First-principles data

Calculations on Au2SiTe4 [I-42m] with r2SCAN+rVV10 yield a shortest Si–Te distance of 2.54 Å and a shortest Au–Te distance of 2.69 Å.
With r²SCAN, we obtain for WRhIr2 [Amm2] a dNN(Ir–Ir) of 2.70 Å, a shortest Rh–Ir distance of 2.70 Å, a shortest W–Ir distance of 2.70 Å and a shortest W–Rh distance of 2.70 Å.
With r²SCAN, we obtain for Mg2PdAl3 [P63/mmc] a shortest Pd–Al distance of 2.61 Å and a shortest Mg–Al distance of 3.04 Å.
Calculations on Au₄Sr₃Sb₄ [Immm, No. 71] with r2SCAN+rVV10 yield a shortest Au–Sb distance of 2.65 Å, a dNN(Au–Au) of 2.68 Å and a shortest Sr–Au distance of 3.49 Å.
Calculations on C₁₈H₁₀Cl₂O₂S₂ [P1̄, No. 2] with r2SCAN+rVV10 yield a shortest C–H distance of 1.08 Å, a shortest C–O distance of 1.23 Å, a dNN(C–C) of 1.36 Å, a shortest C–S distance of 1.73 Å and a shortest C–Cl distance of 1.74 Å.
With r2SCAN+rVV10, we obtain for PaLa₂Cs₃Se₆ [C2/m, No. 12] a shortest Pa–Se distance of 2.93 Å, a shortest La–Se distance of 3.04 Å and a shortest Cs–Se distance of 3.57 Å.
With r2SCAN+rVV10, we obtain for NbBaAs [P4/nmm, No. 129] a shortest Nb–As distance of 2.70 Å and a shortest Ba–As distance of 3.25 Å.
Calculations on Sc4SbAs2Se [P2/m] with r²SCAN yield a shortest Sc–As distance of 2.71 Å, a shortest Sc–Se distance of 2.84 Å and a shortest Sc–Sb distance of 2.87 Å.
Calculations on ZrHf₂Ca₃P₆ [C2/m, No. 12] with r²SCAN yield a shortest Hf–P distance of 2.65 Å, a shortest Zr–P distance of 2.67 Å and a shortest Ca–P distance of 2.86 Å.
With r2SCAN+rVV10, we obtain for C₁₈H₃₀N₈NiO₁₀ [P1̄, No. 2] a shortest O–H distance of 0.98 Å, a shortest N–H distance of 1.01 Å, a shortest C–H distance of 1.08 Å, a shortest C–O distance of 1.25 Å, a shortest C–N distance of 1.28 Å and a dNN(C–C) of 1.38 Å.
Calculations on Ru₂La₄Ca [P2₁/m, No. 11] with r²SCAN yield a shortest La–Ru distance of 2.46 Å and a shortest Ca–Ru distance of 3.10 Å.
Calculations on hydrogen bromide phase III with r2SCAN+rVV10 yield a shortest H–Br distance of 1.45 Å.